{"formula": "Ta4CoP", "sg": "#124", "case": "(110) facet, a half layer of Ta termination above CoP and, on the other side, a half layer of Ta termination above Ta and Ta", "xc": "r2SCAN", "mean surface energy [J/m²]": 3.06, "mean tensile surface stress averaged over directions [N/m]": 2.2}
{"formula": "minrecordite CaZn(CO3)2", "case": "vacancy on the Zn sublattice, in the growth regime where the defect forms most readily", "xc": "r²SCAN with HSE06 band edges", "remark": "further charges may be stable", "formation energy with Fermi level in mid gap [eV]": 0.51}
{"formula": "Cd7ZnTe8", "sg": "#216", "case": "Al substitutional on Zn, in the growth regime where the defect forms most readily", "xc": "r²SCAN+rVV10 with HSE06 band edges", "formation energy with Fermi level in mid gap [eV]": -0.10}
{"formula": "Co(HSeO3)2·2H2O", "sg": "#14", "xc": "r²SCAN+U+rVV10", "energy above hull [meV/atom]": 0.0, "density [g/cm³]": 3.38}
{"formula": "Ni0.5Mg0.5O", "sg": "Fm-3m", "case": "random alloy", "xc": "r²SCAN+U", "volume [Å³/atom]": 9.2}
{"formula": "Ba7Bi3O2", "sg": "#139", "case": "(101) facet, a half layer of Ba termination above BaO", "xc": "r²SCAN+rVV10", "tensile surface stress averaged over directions [N/m]": 0.4}
{"formula": "InGaAs2", "sg": "#115", "case": "V_As-mediated S_As diffusion, ordered zinc-blende, 2+ charge state", "xc": "r2SCAN", "remark": "The search reached its limit of time before it had tried every likely hop, so a lower path is likelier than usual; The guest and the vacancy have formal charges of one sign, so they may repel, and be kept together only by the definition", "migration barrier (along [0 1 0]) [eV]": 2.32, "top of the highest hop in which the guest moves [eV]": 2.31, "upper bound on the migration barrier (within the (0 0 1) plane) [eV]": 2.43, "upper bound on the migration barrier (in all three dimensions) [eV]": 2.54}
{"formula": "Cu2BeSiSe4", "sg": "I-42m", "case": "F on Se's site", "xc": "HSE06", "transition level above valence band (+1/-1) [eV]": 0.60, "transition level below conduction band (+1/-1) [eV]": 1.10}
{"formula": "Fe3NiN", "sg": "#221", "case": "(110) facet, a half layer of Fe termination above FeNiN", "xc": "r2SCAN", "tensile surface stress averaged over directions [N/m]": 0.9}
{"formula": "ferrobustamite (Ca5FeSi6O18)", "case": "(001) facet, Si termination above 2 O", "xc": "r²SCAN+U", "surface energy [J/m2]": 1.40}
{"formula": "Zn2TeSe", "sg": "#122", "case": "Se on the Zn site", "xc": "r²SCAN+rVV10 with HSE06 band edges", "unpaired electrons (charge +2)": 0.00, "unpaired electrons (charge +1)": 1, "unpaired electrons (charge 0)": 0.00, "unpaired electrons (charge -1)": 1, "unpaired electrons (charge -2)": 0.00}
{"formula": "Ba3(AsO4)2", "sg": "#166", "case": "W substitutional on As", "xc": "r²SCAN with HSE06 band edges", "unpaired electrons (charge +1)": 0.00, "unpaired electrons (charge 0)": 1, "unpaired electrons (charge -1)": 0.00}